DFT results

brownmillerite-type In2Sr2O5 by py-sc-fermi, on r2SCAN+rVV10's energies with HSE06's band edges → log10 of the dissolved donor concentration in cm⁻³ 17.3
Li2ZnGeO4 (lithium zinc orthogermanate) in Pc by py-sc-fermi, on r2SCAN's energies with HSE06's band edges → log10 of the dissolved donor concentration in cm⁻³ 13.6
Zn4B6O13 in I-43m by py-sc-fermi, on r2SCAN's energies with HSE06's band edges → log10 of the dissolved donor concentration in cm⁻³ 15.5